Simulation summary

1. Ru(0001)-p(2×2)-O (θ = 1/4, hcp sites), surface Ru atom (bonded to O and 9 Ru, and to Cl of the adsorbate; 1.1 Å below the adsorbate-free surface's top heavy atom; one of 4 alike) beside reacted Si2Cl6 (split into Cl4Si2 (on O and Ru) and 2 × Cl (on Ru)), coverage 0.99 per nm²: PBEsol ΔSCF on r2SCAN+rVV10 geometries (remark: its lab check passed, but had no case like this; other products may be lower) Ru 3d5/2 BE (vs. EF, one-point calibration to experiment) 280.19 eV, Ru 3d5/2 binding energy shift relative to the substrate peak 0.20 eV